Computed values

cubic LiRuGa2 [Fm-3m, cubic], (1 1 0) surface plane, 10.7 Å thick by r²SCAN => density of states N(E) averaged over approximately EF ± 0.2 eV 0.441 states/eV per atom
trigonal AuNiPdSn [P3m1, trigonal], (11-20) surface plane, 6.0 Å thick by GGA-PBEsol (remark: doubtful) => density of states N(E) averaged over approximately EF ± 0.2 eV 0.783 states/eV per atom